Calculated properties

Task: estimate the DFT-PBEsol result for the (010) WTiO$_{4}$ surface (Cmmm, #65) (3.4 Å thin film).
Answer: DOS near E$_{F}$ (about ±0.2 eV) 0.741 states/eV per atom

Task: estimate the DFT-r2SCAN result for the (0001) Mn$_{3}$Sn surface (P6$_{3}$/mmc, #194) (4.3 Å thin film).
Answer: DOS near E$_{F}$ (about ±0.2 eV) 0.795 states/eV per atom, spin polarisation near the Fermi level -48.75 % and largest atomic spin magnetic moment 3.773 μB

Q: What does vdW-DF-C09 give for the (110) Ni$_{2}$InSn surface (Fm$\bar{3}$m, #225) (6.7 Å thin film)?
A: The DOS near E$_{F}$ (about ±0.2 eV) is 0.587 states/eV per atom.

Task: estimate the DFT-PBE result for the (100) SrAgNiAs$_{2}$ surface (I$\bar{4}$m2, #119) (6.4 Å thin film).
Answer: DOS near E$_{F}$ (about ±0.2 eV) 0.497 states/eV per atom